Computed values

Compound  Symmetry  System  Method  Remark  Result
an extra Y atom in amorphous Ta50Si20N30  -  relaxed from the largest voids, mean over sites  RPBE on r²SCAN geometries  the same calculation in r2SCAN missed its lab check; a learned potential made the glass; other atoms move most in some hops; some hops don't start from their lowest state; single hops understate the barrier to diffusion  min E_m (single hop) 2.08 eV
BaSnO3  Pm-3m  cubic perovskite structure, in tension along [111], other stresses relaxed  r²SCAN  past the first instability in r2SCAN  volume strain ε_V in tension at ε = 12.5% 7.3 %; volume strain ε_V in tension at ε = 15% 9.0 %; volume strain ε_V in tension at ε = 17.5% 10.8 %; volume strain ε_V in tension at ε = 20% 12.4 %; volume strain ε_V in tension at ε = 22.5% 14.2 %; volume strain ε_V in tension at ε = 25% 16.2 %
a-In-Ga-O (cation ratio In:Ga = 1:1)  -  In atom (bonded to 6 O; 2.60 Å from the defect) at interstitial H (charge -1; as a hydroxyl; nearest metals Ga at 2.3 Å, Ga at 2.6 Å, In at 2.6 Å, In at 2.9 Å and Ga at 3.1 Å)  r²SCAN  not checked against measurements; a learned potential made the glass; metals trap two of the electrons, and in HSE06 such forms are almost never as stable as charge +1; includes a lasting rearrangement of the glass; without the cell's charged background, about 0.2 eV higher per unit of positive charge; with the core hole its sign may differ  initial-state In 1s binding energy relative to the average for indium in the defect-free film -0.03 eV; initial-state In 1s core-level binding energy shift relative to the same atom in the defect-free structure 0.16 eV
germanium (Ge)  -  cobalt interstitial defect, charge state +1, 2 unpaired electrons, free-carrier scattering neglected, defect concentration 1 × 10²⁰ cm⁻³  PBEsol (partly with r²SCAN force constants) + T-matrix and Boltzmann transport  the same calculation in r2SCAN missed its lab check on dopants that give free carriers; leaves out scattering by the defect's spin or reorientation; the host's gap nearly or wholly closes in this functional; sensitive to a small gap between the defect's levels  phonon thermal conductivity k_ph at 300 K for a Casimir length of 20 nm 5.80 W m⁻¹ K⁻¹; phonon thermal conductivity k_ph at 300 K for a Casimir length of 100 nm 10.7 W m⁻¹ K⁻¹; phonon thermal conductivity k_ph at 300 K for a Casimir length of 1000 nm 18.2 W m⁻¹ K⁻¹
HfZrO4  Pc  Cr on Hf's site, polar orthorhombic phase, Hf and Zr in alternate (001) planes, charge -2, spin 2, about C1 symmetry, nucleus: Zr with 7 O at 2.05 to 2.24 Å, 3.39 Å from the atom with the most spin  PBEsol on HSE06 geometries  -  N↑ − N↓ in the atom's Voronoi cell 0.009 electrons
Cl/Mo(100) at a coverage of 2.5 atoms/nm²  -  recoil ejection of Cl from the surface, PKA: outermost Cl with 2 Cl–Mo bonds to the surface, E_PKA = 4.989 eV, direction: outward normal, cell: 0.79 nm², temperature: 0 K, one trajectory  r²SCAN molecular dynamics  the fragment may still share charge with the slab where its flight was stopped  sphere-integrated magnetic moment on the Cl after 10.13 fs 0.00 μB; sphere-integrated magnetic moment on the Cl after 22.11 fs 0.00 μB; sphere-integrated magnetic moment on the Cl after 36.32 fs 0.00 μB; sphere-integrated magnetic moment on the Cl after 50.33 fs 0.00 μB; sphere-integrated magnetic moment on the Cl after 70.07 fs 0.00 μB
NH2/NH-terminated β-Si3N4(0001) with 6.0 NH2 nm⁻² and 6.0 NH nm⁻²  -  B atom (in BClH3N2; bonded to N and Cl, and to N of the surface) of the adsorbed product of the step N-BCl2* + N2H4 → N-BCl(NHNH2)* + HCl (earlier: BCl3 binds at N-H and loses Cl as HCl), surface coverage 0.67 nm⁻²  r²SCAN+rVV10  the product may have lower forms  B–N bond length 1.41 Å; B–Cl bond length 1.81 Å; B–N(surf) bond length 1.41 Å; height above the topmost non-hydrogen atom of the adsorbate-free surface 1.4 Å
transfer of one hydrogen atom from CH3CH2OH* to the surface, leaving CH3CHOH*, on Ir(111) initially covered with 1.9 EtCp groups/nm²  -  surface cell area 1.61 nm²  harmonic transition-state theory on r²SCAN+rVV10//rev-vdW-DF2  the same calculation in rev-vdW-DF2 missed its lab check on clean surfaces' barriers  log10 of the forward rate constant in s⁻¹ at 200 °C 6.8; log10 of the forward rate constant in s⁻¹ at 300 °C 7.8; log10 of the forward rate constant in s⁻¹ at 400 °C 8.5; log₁₀(k_−1/s⁻¹), reverse step, per site with θ = 1 for each reacting adsorbate, T = 300 °C 7.2
heavily doped InGaZnO4 (R3m) in which 3.1×10²¹ lead atoms per cm³ replace 25% of the zinc atoms  -  ordered uncharged dopants of point symmetry m, crystal with separate gallium and zinc layers, r2SCAN-optimized lattice of the undoped material, spin-orbit effects ignored  HSE06 on r²SCAN geometries  not checked against measurements; the host is distorted throughout the cell  relative conduction band velocity at E_F assuming one electron per dopant (doped over undoped, with the dopant-array band-folding correction) 0.85; fraction of spectral weight remaining in the unfolded conduction band at the one-electron-per-dopant filling level 64 %; Pb-projected weight of the conduction band at the E_F expected for one electron per dopant 8.5 %; conduction-band character from the original atom on the dopant site before substitution, at the one-electron-per-dopant Fermi level 2.0 %
amorphous Ga-Zn oxide (Ga:Zn = 2:1)  -  Ga atom (bonded to 4 O at 1.81 to 1.88 Å), defect-free, quenched sample 7  r²SCAN with semicore states  such values missed their lab check; a learned potential made the glass  ⁷¹Ga quadrupole coupling constant (C_Q) 8.6 MHz
stepped (0001) surface of 4H-SiC (bilayer step height), all other surface sites capped by H  -  reaction SiH3CH3(g) → SiH2CH3* + H* (dissociative adsorption) at two neighbouring atoms of a step's edge (bare C and bare C), 2.62 nm² surface cell  rev-vdW-DF2//r²SCAN+rVV10  not checked against measurements  adsorption energy prior to reaction, negative for binding -0.29 eV; reaction energy with the separated reactants as the zero of energy, to the product -3.85 eV
the reaction CH2CC* → CH2* + C2* on Si/Ti-terminated Ti5Si3(0001)  -  -  rev-vdW-DF2  the program warned about an electronic state  breaking C–C bond length in the transition state 2.09 Å; abs(ν_imag) at the TS, rigid slab 312 1/cm; net Bader charge of the adsorbate at the transition state -2.71 e; ZPE(TS) − ZPE(reactant state) -0.07 eV